additional niobium atom in the amorphous Ni50Ta50 matrix, relaxed from the largest voids, mean over sites / r²SCAN (remark: a learned potential made the glass) / Bader charge of Nb at the saddle point of the lowest-barrier hop 0.59 e / Bader atomic volume of Nb at the saddle point of the lowest-barrier jump 15.5 Å^3 / Nb magnetic moment at the saddle point of the easiest hop 0 μ_B / d_min(Nb–X), X = any atom, at the lowest-energy-barrier saddle point 2.49 angstrom
vanadium mononitride in P-6m2, one excess Nb atom, having taken the site of one V, which it pushed off / r²SCAN / Bader charge on Nb 1.80 e / local magnetic moment on Nb 0 μ_B / defect relaxation volume 24.5 Å^3 / minimum Nb-N distance 2.09 angstrom / minimum Nb-V distance 2.67 angstrom
molybdenum mononitride in Pnma, Nb diffusion via vacancies, on Mo's site, paired with a vacancy of Mo, axes b < c < a / r²SCAN / Bader charge on Nb at the saddle point 1.83 e / local magnetic moment on Nb in the transition state 0.01 μ_B / saddle-point relaxation volume 0.2 Å^3 / closest Nb-N contact in the saddle-point configuration 2.14 angstrom / closest Nb-Mo contact in the saddle-point configuration 2.68 angstrom
RuTi in Pm-3m, Nb diffusion via vacancies, on Ru's site, paired with a vacancy of Ru / r²SCAN (remark: a structure wasn't relaxed in its final electronic state) / Bader charge on Nb at the saddle point -0.33 e / local magnetic moment on Nb in the transition state 0 μ_B / saddle-point relaxation volume 6.2 Å^3 / closest Nb-Ti contact in the saddle-point configuration 2.66 angstrom / closest Nb-Ru contact in the saddle-point configuration 3.04 angstrom
interstitial Nb impurity in hydrogenated silicon carbonitride dielectric (amorphous SiCN:H, [H] = 39 at.%), charge +3, mean over cells' lowest sites / r²SCAN (remark: the glass is a bond-switching model) / Bader charge on the Nb atom 1.75 e / total magnetic moment 1.5 μ_B
rhodium silicide in Pnma, Nb_Si / r²SCAN / Bader charge on Nb 1.48 e / local magnetic moment on Nb 0 μ_B / defect relaxation volume 8.7 Å^3 / minimum Nb-Rh distance 2.46 angstrom / minimum Nb-Si distance 2.77 angstrom
TiSi2 in Cmcm, Nb migration by the interstitial mechanism, axes a < c < b / r²SCAN / Q_Bader(Nb), lowest-energy state 0.95 e / magnetic moment of Nb in the lowest-energy state 0 μ_B / defect-induced volume change upon relaxation, lowest-energy state 33.1 Å^3 / shortest Nb–Si interatomic distance in the most stable configuration 2.57 angstrom / shortest Nb–Ti interatomic distance in the most stable configuration 2.82 angstrom